DFT results

Within r²SCAN+rVV10, BiSbS in C2/m is found to have a density of 7.12 g/cm³, a decomposition energy (negative if stable) of 25 meV/atom, an E_coh of 3.04 eV/atom and an electronic density of states at the Fermi level N(EF) of 0.13 per eV per atom. Within r²SCAN, Zr3MoN6 (zirconium molybdenum nitride) in P2_1/m is found to have a density of 5.96 g/cm³, a decomposition energy (negative if stable) of 70 meV/atom and an E_coh of 6.47 eV/atom. Within r²SCAN, Sr2C (strontium carbide) in P4/mmm is found to have a density of 2.88 g/cm³, an E_coh of 3.77 eV/atom and an electronic density of states at the Fermi level N(EF) of 0.684 per eV per atom. Cu2ScAlO4 in P3 was studied in r²SCAN, where its density equals 4.84 g/cm³, its decomposition energy (negative if stable) equals 68 meV/atom and its E_coh equals 5.72 eV/atom. Bi2FePdO6 in Pm was studied in r²SCAN+U+rVV10, where its density equals 8.53 g/cm³ and its decomposition energy (negative if stable) equals 34 meV/atom. Within r²SCAN, ScFe4Si2 (scandium iron silicide) in Pnnm (no spin) is found to have a density of 6.30 g/cm³, an E_coh of 4.71 eV/atom and an electronic density of states at the Fermi level N(EF) of 1.45 per eV per atom. Within r²SCAN, Rh2Si3S3 in R-3 is found to have a density of 4.75 g/cm³, a decomposition energy (negative if stable) of 86 meV/atom and an E_coh of 4.93 eV/atom. Zn3ScN3 (zinc scandium nitride) in R-3 was studied in r²SCAN, where its density equals 5.83 g/cm³, its decomposition energy (negative if stable) equals 104 meV/atom and its E_coh equals 3.80 eV/atom. the Hf-Zr-Pt compound HfZrPt6 in R-3m was studied in r²SCAN, where its density equals 18.47 g/cm³, its decomposition energy (negative if stable) equals 8 meV/atom, its E_coh equals 6.89 eV/atom and its electronic density of states at the Fermi level N(EF) equals 0.13 per eV per atom. Within r²SCAN+rVV10, La2ZnRhSe6 (lanthanum zinc rhodium selenide) in P2_1/c is found to have a density of 6.71 g/cm³, a decomposition energy (negative if stable) of 62 meV/atom and an E_coh of 4.66 eV/atom. Within r²SCAN+U, NiW2O6 (nickel tungsten oxide) in P4_2/mnm is found to have a density of 8.96 g/cm³ and a decomposition energy (negative if stable) of 57 meV/atom. Within r²SCAN+rVV10, Mg5As2Te2 in P-3m1 is found to have a density of 3.73 g/cm³, a decomposition energy (negative if stable) of 77 meV/atom and an E_coh of 3.06 eV/atom. Within r²SCAN, the Mn-Co-Al compound Mn5Co2Al in P4/mmm is found to have a density of 6.64 g/cm³, a decomposition energy (negative if stable) of 15 meV/atom, an E_coh of 3.89 eV/atom and an electronic density of states at the Fermi level N(EF) of 0.35 per eV per atom. Within r²SCAN+rVV10, the Nb-Fe compound NbFe2 in Fd-3m is found to have a density of 8.38 g/cm³, a decomposition energy (negative if stable) of 6 meV/atom, an E_coh of 5.56 eV/atom and an electronic density of states at the Fermi level N(EF) of 1.07 per eV per atom. Within r²SCAN, HfMo2O6 (hafnium molybdenum oxide) in P2_1/c is found to have a density of 7.53 g/cm³, a decomposition energy (negative if stable) of 108 meV/atom and an E_coh of 6.42 eV/atom. Within r²SCAN, InThMo2N5 in P21/m is found to have a density of 8.89 g/cm³, a decomposition energy (negative if stable) of 179 meV/atom, an E_coh of 5.53 eV/atom and an electronic density of states at the Fermi level N(EF) of 0.32 per eV per atom.